Compound; Space group; Case; Method; Remark; Defect formation energy [eV]
cubic Laves phase SrPd2; Fd-3m; neutral Pd vacancy, 24-atom cell, Pd-rich; PBE; -; 1.73
SiGe7; #111; neutral Ge-on-Si antisite (Ge_Si), in-plane strain: -1.5% biaxial, plane: (001), cell size: 32 atoms, μ_Ge at the Ge-rich limit; SevenNet-0 (machine-learned potential); -; 0.03
Pt3SSe5; -; neutral Pt monovacancy (V_Pt) (next to 2 S and 4 Se) in a sheet, 27-atom supercell, elemental reference states; LDA; -; 3.05
GaAlN2; Pmc21; neutral H interstitial, 32-atom cell, from the pure elements; PET-OMat-S+D3(BJ) (machine-learned potential); -; 2.70
In3AsSb2; #156; neutral Sb-on-In antisite (Sb_In) (next to 4 Sb), 24-atom supercell, elemental reference states; PBEsol; -; 1.36
Hf3ZrTi2N6; #2; neutral Ti-on-Hf antisite (Ti_Hf) (site 1 of 2), 24-atom supercell, elemental reference states; PBEsol; -; 0.06
cubic zinc selenide; -; neutral interstitial Li atom (Li_i), in the zinc-rich limit, using a cell of 32 atoms; SevenNet-0+D3(BJ) (machine-learned potential); -; -0.92
CoNi3Si8; Pmmm; neutral Co interstitial, 24-atom cell, from the pure elements; LDA; doubtful: it includes the strain energy of another functional's geometry; -0.16
WSiC2; #156; neutral C-on-Si antisite (C_Si) (site 1 of 2), 32-atom supercell, elemental reference states; PET-OMat-S (machine-learned potential); -; 3.29
TaNbCo6; #187; neutral Co monovacancy (V_Co) (site 2 of 2), 24-atom supercell, elemental reference states; r2SCAN+rVV10; -; 1.98
Hf4ZrC5; #166; neutral C monovacancy (V_C) (site 3 of 3), 30-atom supercell, elemental reference states; PET-MAD-S 1.6 (machine-learned potential); -; 1.30
AuAg3Cu8Sn4; Cm; neutral Ag-on-Cu antisite (site 6 of 6), 32-atom cell, from the pure elements; r2SCAN; -; 0.19
niobium dioxide; #88; neutral Nb monovacancy (V_Nb), in the niobium-rich limit, using a cell of 24 atoms; SevenNet-0 (machine-learned potential); -; 2.53
HfZrGe2O8; #82; neutral interstitial Li atom (Li_i), 24-atom supercell, elemental reference states; SevenNet-0 (machine-learned potential); -; 0.25
VTi3Si4; #47; neutral Si-on-vanadium antisite (Si_V), 32-atom supercell, elemental reference states; LDA; doubtful: it includes the strain energy of another functional's geometry; 0.77
Bi2Sb2SeS3Te2; -; neutral S-on-Sb antisite (S_Sb) (3-fold site) in a sheet, 20-atom supercell, elemental reference states; SevenNet-0 (machine-learned potential); -; 1.15